First-principles data

Task: estimate the PET-OMAD-S+D3(BJ) (machine-learned potential) result for hexagonal Ba2 Cl6 Sr1 (P-62m) (+1.5% shear strain between [1-100] and [0001]).
Answer: elastic strain energy 0.412 meV/atom and shear stress 0.342 GPa

Q: What does SCAN+rVV10 give for orthorhombic Be4 Cd1 S2 Se3 (Imm2) (+1.5% uniaxial strain along [010])?
A: The elastic strain energy is 1.544 meV/atom and the longitudinal stress in uniaxial tension (+) or compression (−) is 1.726 GPa.

Q: What does Stillinger-Weber (force field) give for trigonal Cd1 S1 Se1 Zn1 (P3m1) (-1.6% biaxial strain in the (0001) plane)?
A: The elastic strain energy is 5.185 meV/atom and the avg. in-plane stress (+ = tension) is -2.186 GPa.

Q: What does rVV10 give for PtSeSO8 (Cm) (+0.8% biaxial strain in the (010) plane)?
A: The elastic strain energy is 0.262 meV/atom and the avg. in-plane stress (+ = tension) is 0.376 GPa.

Q: What does PBEsol give for orthorhombic Cl4 Cs1 K1 Pd1 (Pmmm) (-1.5% biaxial strain in the (001) plane)?
A: The elastic strain energy is 1.228 meV/atom and the avg. in-plane stress (+ = tension) is -0.418 GPa.

Q: What does CHGNet 0.3.0 (machine-learned potential) give for post-perovskite MgGeO<sub>3</sub> (+1% biaxial strain in the (100) plane, other dimensions held)?
A: The elastic strain energy is 2.072 meV/atom and the avg. in-plane stress (+ = tension) is 3.488 GPa.

Q: What does r2SCAN give for rhombohedral Al2 B2 Ga1 N5 (R3m) (-1.5% biaxial strain in the (0001) plane)?
A: The elastic strain energy is 7.432 meV/atom and the avg. in-plane stress (+ = tension) is -8.761 GPa.

Task: estimate the r2SCAN+D3(BJ) result for rhombohedral Se1 Te2 (R3m) (-3% biaxial strain in the (0001) plane).
Answer: elastic strain energy 14.99 meV/atom and avg. in-plane stress (+ = tension) -2.711 GPa